DFT results

PET-OMAD-S (machine-learned potential) predicts that InAl2BAs4 [R3m] (remark: without LO-TO splitting) has a top zone-centre optical mode of 610 cm-1.
MACE-MPA-0 (machine-learned potential) predicts that Sc3PtNi2 [P4/mmm] (remark: without LO-TO splitting) has a top zone-centre optical mode of 224 cm-1.